Calculated properties

Q: What does GGA-PBEsol give for CdPbSSe [R3m] (+1% biaxial strain in the (11-20) plane)?
A: The harmonic mean of the directional hole effective masses is 0.412 m_0, the strain energy Es is 1.259 meV atom⁻¹ and the mean in-plane stress (negative in compression) is 0.933 GPa.

Experiment gives ZnS (P63mc) a band gap of 3.91 eV (2H, 2 K, gap at Gamma).
Task: estimate the GW (G₀W₀@PBE) result for wurtzite ZnS [P63mc].
Answer: theoretical band gap 3.22 eV

Task: estimate the r²SCAN result for magnesium tin nitride [R3m] (on the lattice of MgGeN2).
Answer: frequency of the lowest Γ-point optical mode (negative values denote imaginary frequencies) 82.79 1/cm

Task: estimate the PET-OMat-S (machine-learned potential) result for OsRu3As8 [C2/m].
Answer: VRH shear modulus G 101.4 GPa, VRH Young's modulus 249.8 GPa, Poisson's ratio from the Hill-averaged bulk and shear moduli 0.233, polycrystalline longitudinal elastic wave velocity vl 5.759 km/s, transverse sound velocity vt of the polycrystalline aggregate 3.400 km/s and elastic Debye temperature θD 434.1 K